Computed values

Within HSE06 on r²SCAN+rVV10 geometries, rutile TiO2 with 2 Sc for Ti and 2 Cl for O in 8 formula units (lowest arrangement found, stress-free, space group Imma) (remark: not checked against measurements) is found to have a computed band gap Eg of 3.66 eV.
cubic rocksalt (B1) AlN with beryllium and hafnium substituting 4.17% and 4.17% of the cations, respectively (stress-free, one quasi-random Al44Be2Hf2N48 cell) was studied in HSE06 on r²SCAN+rVV10 geometries (remark: this method missed its lab check), where its computed band gap Eg (counting any defect levels) equals 4.34 eV.